Computed values

MgZn2O3 (Cm, monoclinic), Cm order with 39% unlike pairs
functional: DFT-PBE
V/N: 12.3 A^3/atom

Ti3ZrO8 (Cmmm)
functional: DFT-PBEsol
formation energy: -3.04 eV per atom